| compound | case | functional | remark | core-level Hf 4f7/2 binding-energy shift (relative to the substrate's own line) [eV] |
|---|---|---|---|---|
| OH-terminated m-HfO2(-111) (terminal OH: 2.3 nm⁻², bridging OH: 2.3 nm⁻²) | Hf atom (in C4H13HfN2O; bonded to O and 2 N, and to 2 O of the surface) of the adsorbed product of the step O-Hf(NMe2)3* + H2O → O-Hf(NMe2)2(OH)* + HNMe2 (earlier: Hf(NMe2)4 binds at O-H and loses NMe2 as HNMe2), at a coverage of 0.76/nm² | PBEsol ΔSCF on r2SCAN+rVV10 geometries | its lab check passed, but had no case like this; the product may have lower forms; less sure for a transition metal in a compound | -0.35 |